Computed values

compound; functional; remark; result
a-Zr0.67Al0.33Ox; r2SCAN with HSE06's shift; a learned potential made the glass; "calculated Tauc gap 5.29 eV; RI at 633 nm 2.046"
a-Se0.57S0.2Ge0.17Te0.06; r2SCAN with HSE06's shift; "a learned potential made the glass; this method failed a lab check: Tauc gap, between like materials"; calculated Tauc gap 1.67 eV
amorphous Sb36Te34Se30; r2SCAN+rVV10; a learned potential made the glass; "mass density 5.588 g cm⁻³; elastic modulus (E) 19.7 GPa; mean number of nearest neighbours 2.60; mean bond length 2.779 Å; E_form -0.0799 eV/atom"
amorphous Ge39Ba37Si24 oxide; r2SCAN; a learned potential made the glass; total dielectric constant (electronic + ionic) 9.63
a-Se0.38Ge0.34As0.28; r2SCAN with HSE06's shift; a learned potential made the glass; RI at 1550 nm 3.541
a-Zn0.62Sn0.33W0.05Ox; r2SCAN with HSE06's shift; a learned potential made the glass; RI at 633 nm 2.064
a-Ta0.47Bi0.19Hf0.18Ti0.16Ox; r2SCAN with HSE06's shift; a learned potential made the glass; "calculated Tauc gap 4.23 eV; RI at 633 nm 2.187"
a-SiNH (atomic ratio Si:N:H = 39:34:27, 2.230 g/cc); r2SCAN with HSE06's shift; "a learned potential made the glass; this method failed a lab check: refractive index"; RI at 633 nm 2.112
a-Se0.78Ge0.22; r2SCAN+D3; a learned potential made the glass; E_form -0.104 eV/atom
a-Se0.6Ge0.35As0.05; r2SCAN+rVV10; a learned potential made the glass; "mass density 4.311 g cm⁻³; elastic modulus (E) 18.3 GPa; mean number of nearest neighbours 2.73; mean bond length 2.401 Å; E_form -0.172 eV/atom"
a-Te0.51Sb0.25Ga0.24; r2SCAN with HSE06's shift; a learned potential made the glass; RI at 1550 nm 4.302
amorphous La32Zr29Al27Hf12 oxide; r2SCAN+rVV10; a learned potential made the glass; "mass density 5.705 g cm⁻³; elastic modulus (E) 113 GPa; average cation CN 6.00; mean bond length 2.204 Å; E_form -3.61 eV/atom"
amorphous Ge32As12Se28Te28; r2SCAN with HSE06's shift; a learned potential made the glass; RI at 1550 nm 3.355
a-Zr0.41Ta0.31Nb0.28Ox; r2SCAN with HSE06's shift; a learned potential made the glass; "calculated Tauc gap 4.37 eV; RI at 633 nm 2.202"
amorphous silicon oxynitride (SiO0.878N0.748); r2SCAN with HSE06's shift; a learned potential made the glass; "calculated Tauc gap 5.44 eV; RI at 633 nm 1.701"
a-SiGeOx (Si:Ge = 61:39); r2SCAN with HSE06's shift; a learned potential made the glass; "calculated Tauc gap 5.69 eV; RI at 633 nm 1.516"